Simulation summary

Task: estimate the r²SCAN result for Zn5Mg7Ca (Imm2, #44).
Answer: absorption of a small sphere in water (400 to 700 nm) 9.2 μm²/μm³ and absorption of a small sphere in water (700 to 1350 nm) 2.4 μm²/μm³

Task: estimate the r²SCAN result for Cu2LaCa (Amm2, #38).
Answer: absorption of a small sphere in water (400 to 700 nm) 32 μm²/μm³ and absorption of a small sphere in water (700 to 1350 nm) 5.4 μm²/μm³

Q: What does r²SCAN give for Ca4AuGa (C2/c)?
A: The absorption of a small sphere in water (400 to 700 nm) is 49 μm²/μm³ and the absorption of a small sphere in water (700 to 1350 nm) is 6.3 μm²/μm³.

Q: What does r²SCAN+rVV10 give for RhSrSb2 (Cmcm, #63)?
A: The absorption of a small sphere in water (400 to 700 nm) is 21 μm²/μm³ and the absorption of a small sphere in water (700 to 1350 nm) is 9.2 μm²/μm³.

Q: What does r²SCAN give for Sc2VB6 (P6/mmm)?
A: The absorption of a small sphere in water (400 to 700 nm) is 16 μm²/μm³ and the absorption of a small sphere in water (700 to 1350 nm) is 5.3 μm²/μm³.

Q: What does r²SCAN give for GaZn2Hf2 (Cmmm, #65)?
A: The absorption of a small sphere in water (400 to 700 nm) is 13 μm²/μm³ and the absorption of a small sphere in water (700 to 1350 nm) is 5.3 μm²/μm³.

Task: estimate the r²SCAN result for AgSeS (P2/m, #10).
Answer: absorption of a small sphere in water (400 to 700 nm) 17 μm²/μm³ and absorption of a small sphere in water (700 to 1350 nm) 29 μm²/μm³

Task: estimate the r²SCAN result for Sn3Zn4Ca (P4/mmm, #123).
Answer: absorption of a small sphere in water (400 to 700 nm) 10 μm²/μm³ and absorption of a small sphere in water (700 to 1350 nm) 4.5 μm²/μm³

Q: What does r²SCAN give for In2ZnCu4Mg (P4/mmm, #123)?
A: The absorption of a small sphere in water (400 to 700 nm) is 10 μm²/μm³ and the absorption of a small sphere in water (700 to 1350 nm) is 5.1 μm²/μm³.

Q: What does r²SCAN give for Mo3WNb4 (P4/mmm, #123)?
A: The absorption of a small sphere in water (400 to 700 nm) is 12 μm²/μm³ and the absorption of a small sphere in water (700 to 1350 nm) is 3.8 μm²/μm³.

Q: What does r²SCAN give for Ga4MgSr2Ge3 (P-4m2, #115)?
A: The absorption of a small sphere in water (400 to 700 nm) is 13 μm²/μm³ and the absorption of a small sphere in water (700 to 1350 nm) is 4.9 μm²/μm³.

Task: estimate the r²SCAN result for BaPd (Pnma).
Answer: absorption of a small sphere in water (400 to 700 nm) 18 μm²/μm³ and absorption of a small sphere in water (700 to 1350 nm) 7.0 μm²/μm³

Task: estimate the r²SCAN result for In2Au4Mg2Ba3 (P-3m1, #164).
Answer: absorption of a small sphere in water (400 to 700 nm) 37 μm²/μm³ and absorption of a small sphere in water (700 to 1350 nm) 6.3 μm²/μm³

Q: What does r²SCAN give for NiZr5 (P4/mmm, #123)?
A: The absorption of a small sphere in water (400 to 700 nm) is 16 μm²/μm³ and the absorption of a small sphere in water (700 to 1350 nm) is 4.0 μm²/μm³.

Q: What does r²SCAN give for PtMgBa2O6 (Fm-3m, #225)?
A: The absorption of a small sphere in water (400 to 700 nm) is 9.4 μm²/μm³ and the absorption of a small sphere in water (700 to 1350 nm) is 13 μm²/μm³.

Q: What does r²SCAN give for Ga4Mg3Ge2 (P-62m, #189)?
A: The absorption of a small sphere in water (400 to 700 nm) is 7.0 μm²/μm³ and the absorption of a small sphere in water (700 to 1350 nm) is 3.9 μm²/μm³.

Q: What does r²SCAN give for PdCu4 (P42/m)?
A: The absorption of a small sphere in water (400 to 700 nm) is 22 μm²/μm³ and the absorption of a small sphere in water (700 to 1350 nm) is 4.1 μm²/μm³.

Q: What does r²SCAN give for AlAg3Y4 (P4/mmm, #123)?
A: The absorption of a small sphere in water (400 to 700 nm) is 24 μm²/μm³ and the absorption of a small sphere in water (700 to 1350 nm) is 7.5 μm²/μm³.

Q: What does r²SCAN give for SnIn2Au3 (Immm, #71)?
A: The absorption of a small sphere in water (400 to 700 nm) is 6.7 μm²/μm³ and the absorption of a small sphere in water (700 to 1350 nm) is 1.9 μm²/μm³.

Q: What does r²SCAN give for Ga2AuLa (Cmcm, #63)?
A: The absorption of a small sphere in water (400 to 700 nm) is 18 μm²/μm³ and the absorption of a small sphere in water (700 to 1350 nm) is 6.7 μm²/μm³.

Task: estimate the r²SCAN result for Al2Pd3 (I4/mmm, #139).
Answer: absorption of a small sphere in water (400 to 700 nm) 35 μm²/μm³ and absorption of a small sphere in water (700 to 1350 nm) 3.0 μm²/μm³

Task: estimate the r²SCAN result for Au6AgCa3Ge4 (Imm2, #44).
Answer: absorption of a small sphere in water (400 to 700 nm) 15 μm²/μm³ and absorption of a small sphere in water (700 to 1350 nm) 5.6 μm²/μm³

Task: estimate the r²SCAN result for Cu7Ag (C2/m).
Answer: absorption of a small sphere in water (400 to 700 nm) 29 μm²/μm³ and absorption of a small sphere in water (700 to 1350 nm) 0.96 μm²/μm³

Task: estimate the r²SCAN result for Ti3Ir (Fm-3m).
Answer: absorption of a small sphere in water (400 to 700 nm) 13 μm²/μm³ and absorption of a small sphere in water (700 to 1350 nm) 4.0 μm²/μm³

Q: What does r²SCAN give for Bi3Ni4Y4Sb5 (P-4m2, #115)?
A: The absorption of a small sphere in water (400 to 700 nm) is 19 μm²/μm³ and the absorption of a small sphere in water (700 to 1350 nm) is 6.1 μm²/μm³.

Q: What does r²SCAN give for Sc5IrAu4 (P4/mmm)?
A: The absorption of a small sphere in water (400 to 700 nm) is 26 μm²/μm³ and the absorption of a small sphere in water (700 to 1350 nm) is 7.8 μm²/μm³.

Task: estimate the r²SCAN result for AgCrSc2C (P4/mmm, #123).
Answer: absorption of a small sphere in water (400 to 700 nm) 19 μm²/μm³ and absorption of a small sphere in water (700 to 1350 nm) 7.0 μm²/μm³

Task: estimate the r²SCAN result for Au6CuPd (P4/mmm, #123).
Answer: absorption of a small sphere in water (400 to 700 nm) 25 μm²/μm³ and absorption of a small sphere in water (700 to 1350 nm) 3.8 μm²/μm³

Task: estimate the r²SCAN result for Al3RhTa2 (P63/mmc, #194).
Answer: absorption of a small sphere in water (400 to 700 nm) 14 μm²/μm³ and absorption of a small sphere in water (700 to 1350 nm) 4.7 μm²/μm³

Q: What does r²SCAN give for CuPtPd6 (P4/mmm, #123)?
A: The absorption of a small sphere in water (400 to 700 nm) is 15 μm²/μm³ and the absorption of a small sphere in water (700 to 1350 nm) is 2.8 μm²/μm³.

Task: estimate the r²SCAN result for AlAg2Ba2 (C2/c, #15).
Answer: absorption of a small sphere in water (400 to 700 nm) 31 μm²/μm³ and absorption of a small sphere in water (700 to 1350 nm) 4.9 μm²/μm³

Task: estimate the r²SCAN result for PdRh6Hf5 (Immm, #71).
Answer: absorption of a small sphere in water (400 to 700 nm) 13 μm²/μm³ and absorption of a small sphere in water (700 to 1350 nm) 5.6 μm²/μm³